7.5 O/nm² adsorbed on the initially bare 4H-SiC (11-20) surface, reaction H2O(g) → O(surface) + H2(g), 1.07 nm² cell | RPBE//r²SCAN+rVV10 (remark: r2SCAN+rVV10 missed its lab check on metals; a rebuilt layer, which a real surface needn't reach) | mean differential reaction energy over the range from zero to this coverage: -1.50 eV